Calculated properties

1. (114)-oriented scheelite-type barium molybdate surface (space group I41/a): DFT (r2SCAN) surface energy 0.53 J/m²
2. (210)-oriented cubic CrFeV2 surface (space group Fm-3m), spin polarization neglected: DFT-PBEsol surface energy 3.65 J/m²
3. (101)-oriented orthorhombic Be3Ru surface (space group Pmmn): DFT (r2SCAN) surface energy 2.50 J/m²
4. (101)-oriented monoclinic As2LaPSi surface (space group P21): DFT (r2SCAN) surface energy 0.59 J/m²
5. (001)-oriented tetragonal AlMo2Tc3W surface (space group P4/nmm): DFT (r2SCAN) surface energy 2.62 J/m²
6. NaBaMgGeN3 (space group C2/m), (11-2) surface: DFT (r2SCAN) surface energy 0.77 J/m²
7. Ca2MgPd2 (space group Immm), (001) surface: DFT (r2SCAN) surface energy 0.79 J/m²
8. ErPt2 (space group Fd-3m), (100) surface: DFT (r2SCAN) surface energy 1.60 J/m²
9. (10-15)-oriented hexagonal MoS4W surface (space group P-6m2): r²SCAN+rVV10 (remark: may be polar) surface energy 1.26 J/m²
10. (1-12)-oriented triclinic Br2Cl5Cs surface (space group P-1): r²SCAN+rVV10 surface energy 0.19 J/m²
11. (110)-oriented cubic Ca6NOPb2 surface (space group Fm-3m): DFT (r2SCAN) surface energy 1.00 J/m²
12. LaInSe2 (space group Amm2), (010) surface: r²SCAN+rVV10 surface energy 0.82 J/m²